monoclinic SmSnF7 (P21/c, #14); r2SCAN; mean on site force constant (Sm): 265 N/m; mean on site force constant (Sn): 574 N/m; mean on site force constant (F): 130 N/m
monoclinic SbAsSe3 (P21/m, #11); HSE06+SOC; undoped Seebeck coefficient with scattering by density of states (300 K): -869 μV/K; undoped Seebeck coefficient with scattering by density of states (600 K): -427 μV/K; undoped Seebeck coefficient with scattering by density of states (900 K): -274 μV/K
tetragonal silver gallium germanium sulfide (AgGaGeS4) (I-4, #82), at 300 K; r2SCAN; median free path (heat carriers): 49 nm; median speed (heat carriers): 2.0 km/s; median lifetime (heat carriers): 23 ps
tetragonal In2SnSe (I-42d, #122), at 300 K; r2SCAN+rVV10; frequency below which heat is carried (50%): 25 cm-1; frequency below which heat is carried (90%): 71 cm-1
Sr2MgBiSb (Cmc21); r2SCAN and r2SCAN+rVV10; largest Pockels coefficient: 1.38 pm/V; largest n3r: 35.9 pm/V; largest n3r over the permittivity along the field: 2.39 pm/V
tetragonal Zn2GeSiAs4 (I-42m, #121); r2SCAN (remark: may be too low, without LO-TO splitting); highest phonon frequency: 406 cm-1
double perovskite Sr2YSbO6, at 300 K; r2SCAN; frequency below which heat is carried (50%): 58 cm-1; frequency below which heat is carried (90%): 182 cm-1
rhombohedral PbSnTe2 (R3m, #160), holes; r2SCAN+SOC (remark: The undoped crystal's own electrons and holes change the coefficient by 10 μV/K or more up to 10¹⁹ per cm³ at 300 K, up to 10²⁰ at 600 K and up to 10²⁰ at 900 K, and the second set's often at heavier doping and lower temperature too. Those values, of which some even have their sign reversed, hang on the gap, and on giving electrons and holes the same relaxation time. r2SCAN usually makes a gap too narrow. HSE06 gives these bands a gap of 0.16 eV); Seebeck coefficient at 900 K (doping 1e+18 per cm³): -45 μV/K; Seebeck coefficient at 900 K (doping 1e+19 per cm³): -31 μV/K; Seebeck coefficient at 900 K (doping 1e+20 per cm³): 86 μV/K; Seebeck coefficient at 900 K (doping 1e+21 per cm³): 79 μV/K